Computed values

PbCuYbSe3 (Cmcm), neutral Pb vacancy, 36-atom supercell by DFT-r2SCAN (remark: doubtful) -> electronic density of states near the Fermi level (within about 0.4 eV) 2.020 states/eV per atom
CaSr2P4(010) surface (Fdd2), 4.3-Å-thick slab by GW (G₀W₀@PBEsol) -> calculated minimum direct energy gap 2.833 eV
ZnMgSr (P31m) by DFT-r2SCAN -> electronic density of states near the Fermi level (within about 0.4 eV) 0.748 states/eV per atom
AuCuSn2 (P-3m1), (10-10) surface, 11.0 Å film by HSEsol (remark: doubtful: it includes the strain energy of another functional's geometry) -> surface energy σ 0.8 J/m²
α-quartz GeO2 (P3121), (10-11) surface, 6.9 Å film by DFT-HSE06 -> calculated E_g 3.4 eV [experimental value: bulk GeO2 (hexagonal, quartz type, P3121): band gap 6.6 eV]
MnTiO4 (I-4m2), vanadium dopant on a Mn site, substitution level 1/5 by mBEEF -> total magnetic moment per cell 13 μB, largest on-site spin moment 3.007 μB
SnCuAg2(100) surface (Pmmn), 9.2-Å-thick slab by DFT-r2SCAN -> average nearest-neighbor distance 2.793 Å, slab thickness d between the centres of the outermost atoms 7.140 Å, minimum nearest-neighbour distance 2.712 Å
AlCuNiNb (F-43m) by DFT-HSE06 -> calculated E_g 0.0 eV
FeMoV6 (Pm-3), neutral Mo vacancy, 32-atom supercell, referenced to the pure elements by DFT-PBEsol -> formation enthalpy 2.7 eV
Cd4Pd4SrBa5 (C2/m) by DFT-PBEsol (remark: doubtful: it relaxed to a cell whose proportions differ from the given one's by over 8%) -> E_f -0.4 eV per atom
Bi6AuPd3Sb2 (R-3), Hg dopant on an Au site, substitution level 1/4 by HSE03 -> electronic density of states near the Fermi level (within about 0.4 eV) 0.403 states/eV per atom
GaAg2CaS4(100) surface (I-42m), 16.9-Å-thick slab by DFT-r2SCAN -> work function φ 6.4 eV